Computed values

Within MACE-MPA-0 (machine-learned potential), neutral V(B) in Co6Hf2B [P4/mmm] (vs. pure elements, 36 atoms/cell) is found to have a formation energy of 1.10 eV. Within PET-OMat-S (machine-learned potential), CoAl6Ge2 [P-62m] is found to have an enthalpy of formation of -0.14 eV per atom. A neutral Pt-on-Pd antisite (next to 2 Fe, 5 Pd and 5 Pt) in Fe2Pt5Pd5 [C2/m] (36-atom cell) was studied in r²SCAN, where its mean outward relaxation of the nearest neighbours around the defect equals 0.000 Å and its largest atomic shift in the host crystal equals 0.011 Å. Within mBEEF, PtPdGe [P6_3mc] (remark: doubtful: it includes the strain energy of another functional's geometry) is found to have an enthalpy of formation of -0.57 eV per atom.